SCAN run on tetragonal Mn2RuZnC in P4/mmm (remark: not the ground state; doubtful) finished: formation energy = -0.08 eV/atom